With DD-PBE0 on r²SCAN geometries, we obtain for an additional nickel atom in the amorphous ZrO2 matrix (ensemble mean over amorphous models, lowest-energy site in each) (remark: not checked against measurements; a learned potential made the glass) a (+2/+3) CTL above the VBM of 1.07 eV, a (+1/+2) CTL above the VBM of 3.59 eV and a (0/+1) CTL above the VBM of 4.45 eV.
With HSE06 hybrid DFT, we obtain for the H_i defect in cuprite red copper oxide (total magnetization (μB): 1 for q = 0, 0 for q = -1, metastable minimum for q = 0) an acceptor ionization energy (−1/0) of 0.98 eV and a (−1/0) CTL below the CBM of 1.05 eV.
With r2SCAN meta-GGA, we obtain for Ca on Al's site next to Mg on Al's site in α-Al2O3 (R-3c) (in its lowest form at each charge) (remark: the pair may not be bound; not checked against measurements) a (−2/−1) CTL above the VBM of 1.17 eV, a pressure coefficient of the (-1/-2) transition level relative to the valence band maximum of 7 meV/GPa and a linear pressure coefficient of E_CBM − ε(-1/-2) of 43 meV/GPa.
Calculations on the Ag_Hf defect in hafnium zirconate (HfZrO4) (P-1) (alloy with an ordered atomic arrangement) with DD-RSH-CAM (remark: less sure for a partly filled d or f shell) yield a (−1/+1) CTL above the VBM of 2.05 eV, a (−1/+1) CTL below the CBM of 4.47 eV, a (−2/−1) CTL above the VBM of 2.39 eV, a (−2/−1) CTL below the CBM of 4.14 eV, a (−3/−2) CTL above the VBM of 3.38 eV and a (−3/−2) CTL below the CBM of 3.15 eV.
With HSE06 hybrid DFT, we obtain for the Vac_Si defect in zircon (ZrSiO4) (total magnetization (μB): 0 for q = -2, 1 for q = -3, metastable minimum for q = -3) (remark: one charge is never the lowest (negative U)) a (−3/−2) CTL above the VBM of 5.78 eV and a (−3/−2) CTL below the CBM of 0.68 eV.
Calculations on the Co_i defect in zircon-type hafnium(IV) silicate with HSE06 hybrid DFT (remark: a lower state may be missing; less sure for a partly filled d or f shell; the host's gap may be too narrow; this method missed its lab check) yield a (+2/+3) CTL above the VBM of 1.11 eV, a (+2/+3) CTL below the CBM of 6.14 eV, a (+1/+2) CTL above the VBM of 3.14 eV, a (+1/+2) CTL below the CBM of 4.10 eV, a (0/+1) CTL above the VBM of 5.66 eV and a donor ionization energy (0/+1) of 1.58 eV.
With HSE06 hybrid DFT, we obtain for the Ti_Mg defect in cubic magnesium cadmium telluride (Mg3CdTe4) (P-43m) (alloy with an ordered atomic arrangement) (remark: spin-orbit coupling matters here, and is left out; less sure for a partly filled d or f shell; the host's gap may be too narrow; this method missed its lab check) a (0/+1) CTL above the VBM of 1.11 eV and a donor ionization energy (0/+1) of 1.65 eV.
Calculations on the Se_Sb defect in tetragonal Al2SbAs (P-4m2) (alloy with an ordered atomic arrangement) with r²SCAN+rVV10 with HSE06 band edges + a hydrogenic model with r²SCAN's band mass (remark: spin-orbit coupling matters here, and is left out; this method missed its lab check) yield a (0/+1) CTL above the VBM of 1.31 eV and a donor ionization energy (0/+1) of 0.02 eV.
Calculations on the Hg_Sn defect in rutile tin(IV) oxide (total magnetic moment 1 μB for q = +1 and 2 μB for q = 0) with r2SCAN meta-GGA (remark: one charge would lose its carrier to a band; this method missed its lab check) yield a (0/+1) CTL above the VBM of -0.01 eV and a donor ionization energy (0/+1) of 1.79 eV.
Calculations on N_C–N_C in 4H-carborundum (lowest-energy configuration for each charge state) with DD-r²SCAN (remark: the pair may not be bound; not checked against measurements) yield a (+1/+2) CTL above the VBM of 3.03 eV, a pressure coefficient of the (+2/+1) transition level relative to the valence band maximum of 5 meV/GPa and a linear pressure coefficient of E_CBM − ε(+2/+1) of -2 meV/GPa.
Calculations on the Au_i defect in cubic zinc monosulfide with HSE06 hybrid DFT (remark: a lower state may be missing; spin-orbit coupling matters here, and is left out; less sure for a partly filled d or f shell; a charge may not be stable; the host's gap may be too narrow; this method missed its lab check) yield a (0/+1) CTL above the VBM of 3.02 eV, a donor ionization energy (0/+1) of 0.35 eV, an acceptor ionization energy (−1/0) of 3.08 eV and a (−1/0) CTL below the CBM of 0.30 eV.
With HISS, we obtain for Ni on Zr's site in monoclinic ZrO2 (P21/c) (net spin 2 μB at charge +2 and 1 μB at charge +1, in a metastable form at charge +1) (remark: the same atoms are lower as another defect; the host itself traps this carrier about as well; this method missed its lab check) a (+1/+2) CTL above the VBM of 0.91 eV and a (+1/+2) CTL below the CBM of 5.22 eV.
Calculations on the Au_i defect in zincblende gallium(III) antimonide with r²SCAN+rVV10 with HSE06 band edges (remark: an unsure finite-size correction; a lower state may be missing; spin-orbit coupling matters here, and is left out; less sure for a partly filled d or f shell) yield a (0/+1) CTL above the VBM of 0.80 eV and a donor ionization energy (0/+1) of 0.08 eV.
Calculations on freestanding 1T-SnS2 monolayer with one Si adatom with r²SCAN+rVV10 with spin–orbit coupling (remark: the adatom has sunk in, nearly as a split interstitial; the same atoms are lower as another defect; such values missed their lab check) yield a (−2/−1) CTL above the VBM of 2.62 eV, a (−2/−1) CTL below the CBM of -0.67 eV and an ε(-1/-2) vs. vacuum of -4.49 eV.
With r²SCAN+rVV10 with HSE06 band edges, we obtain for the Rh_Al defect in tetragonal gallium aluminum antimonide (GaAlSb2) (P-4m2) (alloy with an ordered atomic arrangement) (remark: spin-orbit coupling matters here, and is left out; less sure for a partly filled d or f shell; a lower state may be missing) a (0/+1) CTL above the VBM of 0.42 eV, a donor ionization energy (0/+1) of 0.68 eV, an acceptor ionization energy (−1/0) of 0.72 eV and a (−1/0) CTL below the CBM of 0.37 eV.
Calculations on an additional indium atom in the amorphous La2O3 matrix (ensemble mean over amorphous models, lowest-energy site in each) with PBEsol on r²SCAN geometries (remark: not checked against measurements; a learned potential made the glass; charge or spin leaves the guest in some cells; this method may prefer other sites) yield a (0/+1) CTL above the VBM of 2.69 eV.
Calculations on a free-standing 2H-MoTe2 monolayer containing C_Te next to V_Te in the opposite Te sublayer with dielectric-dependent range-separated hybrid r²SCAN (remark: such values missed their lab check) yield a (0/+1) CTL above the VBM of 0.18 eV, a donor ionization energy (0/+1) of 1.73 eV, an ε(+1/0) vs. vacuum of -5.22 eV, an acceptor ionization energy (−1/0) of 1.38 eV, a (−1/0) CTL below the CBM of 0.53 eV and an ε(0/-1) vs. vacuum of -4.02 eV.
Calculations on Ca on Al's site in Al7BN8 (Cm) (an ordered alloy, on the 4b site with 4 N neighbours at a mean 1.90 Å) with HSE06 hybrid DFT (remark: a charge may not be stable; the host's gap may be too narrow; not checked against measurements) yield a (+2/+3) CTL above the VBM of 0.16 eV and a (+2/+3) CTL below the CBM of 4.89 eV.
Calculations on Ni on La's site in hexagonal La2O3 (P-3m1) (net spin 5 μB at charge +2 and 4 μB at charge +1) with DD-r²SCAN (remark: the same atoms are lower as another defect; the spin is unsure; the host itself traps this carrier about as well) yield a (+1/+2) CTL above the VBM of 1.16 eV and a (+1/+2) CTL below the CBM of 4.87 eV.
With HSE06 hybrid DFT, we obtain for N on O's site in MgO (Fm-3m) (net spin 1 μB at charge +2 and 2 μB at charge +1) (remark: one charge is never the lowest (negative U)) a (+1/+2) CTL above the VBM of 0.13 eV and a (+1/+2) CTL below the CBM of 6.41 eV.
Calculations on the Se_O defect in ferroelectric lithium metatantalate (R3c) with HSE06 hybrid DFT (remark: the host's gap is unsure) yield a (+2/+4) CTL above the VBM of 2.38 eV, a (+2/+4) CTL below the CBM of 3.04 eV, a (0/+2) CTL above the VBM of 2.96 eV and a (0/+2) CTL below the CBM of 2.47 eV.
With HSE06 hybrid DFT, we obtain for Cl on O's site next to Mg on Ga's site in β-Ga2O3 (C2/m) (in its lowest form at each charge) (remark: not checked against measurements) a (0/+1) CTL above the VBM of 0.49 eV, a pressure coefficient of the (+1/0) transition level relative to the valence band maximum of -10 meV/GPa and a linear pressure coefficient of E_CBM − ε(+1/0) of 56 meV/GPa.
Calculations on As on N's site next to Cd on Ga's site in wurtzite GaN (P63mc) (in its lowest form at each charge) with r2SCAN meta-GGA (remark: its two charges lie on unlike sites or axes; not checked against measurements) yield a (0/+1) CTL above the VBM of 0.11 eV, a pressure coefficient of the (+1/0) transition level relative to the valence band maximum of -1 meV/GPa and a linear pressure coefficient of E_CBM − ε(+1/0) of 37 meV/GPa.
With DD-RSH-CAM, we obtain for the Pd_Ti defect in anatase (titanium(IV) oxide) (remark: less sure for a partly filled d or f shell) an acceptor ionization energy (−1/0) of 2.65 eV and a (−1/0) CTL below the CBM of 2.01 eV.
Calculations on C_Si–Te_Si in diamond cubic elemental silicon (lowest-energy configuration for each charge state) with DD-r²SCAN yield a (0/+1) CTL above the VBM of 0.50 eV, a pressure coefficient of the (+1/0) transition level relative to the valence band maximum of -10 meV/GPa and a linear pressure coefficient of E_CBM − ε(+1/0) of -7 meV/GPa.
With r²SCAN+rVV10, we obtain for Si on Ge's site in free-standing monolayer GeS (puckered) (remark: such values missed their lab check) a (+1/+2) CTL above the VBM of -1.08 eV, a (+1/+2) CTL below the CBM of 3.06 eV, an ε(+2/+1) vs. vacuum of -6.42 eV, a (0/+1) CTL above the VBM of -0.06 eV, a donor ionization energy (0/+1) of 2.04 eV and an ε(+1/0) vs. vacuum of -5.39 eV.
Calculations on interstitial O in amorphous In-Ga-Zn oxide (In:Ga:Zn = 5:1:6) (at a site where it rests at charge 0 as a peroxide ion, with O bonded to In at 2.17 Å, Zn at 2.21 Å, In at 2.55 Å, and O bonded to In at 2.13 Å, In at 2.38 Å, In at 2.41 Å) with HSE06 hybrid DFT (remark: a learned potential made the glass; not checked against measurements, and a related check on crystals missed; one site in one model) yield a (−2/0) CTL above the VBM of 1.32 eV.
Calculations on the Au_Ca defect in cubic calcium difluoride with G0W0@r²SCAN + r²SCAN relaxation energies (remark: spin-orbit coupling matters here, and is left out; less sure for a partly filled d or f shell; an unsure finite-size correction; the host's gap may be too narrow; not converged with the cell's size; not checked against measurements) yield a (−3/−1) CTL above the VBM of 8.36 eV.
With DD-RSH-CAM, we obtain for the Ir_Ga defect in zincblende gallium monophosphide (F-43m) (remark: spin-orbit coupling matters here, and is left out; less sure for a partly filled d or f shell; a charge may not be stable) a (+1/+2) CTL above the VBM of 0.17 eV and a (+1/+2) CTL below the CBM of 2.14 eV.
Calculations on the Hf_Al defect in wurtzite aluminium nitride (P63mc) (total magnetic moment 1 μB for q = 0 and 2 μB for q = -1) with HISS (remark: the spin is unsure; this method missed its lab check) yield an acceptor ionization energy (−1/0) of 6.01 eV and a (−1/0) CTL below the CBM of 0.61 eV.
With r²SCAN with HSE06 band edges, we obtain for the Ru_i defect in monoclinic yttrium aluminum nitride (YAl3N4) (Cm) (alloy with an ordered atomic arrangement) (remark: a lower state may be missing; less sure for a partly filled d or f shell; the host's gap may be too narrow; the guest may have taken a host atom's site) a (+1/+2) CTL above the VBM of 1.84 eV, a (+1/+2) CTL below the CBM of 1.87 eV, a (−1/+1) CTL above the VBM of 2.69 eV and a (−1/+1) CTL below the CBM of 1.02 eV.
Calculations on Lu_Hf–Lu_Hf in m-hafnium(IV) oxide (total magnetic moment 1 μB for q = +1 and 0 μB for q = 0) with r2SCAN meta-GGA (remark: one charge would lose its carrier to a band; the host itself traps this carrier about as well; this method missed its lab check) yield a (0/+1) CTL above the VBM of -0.06 eV and a donor ionization energy (0/+1) of 4.65 eV.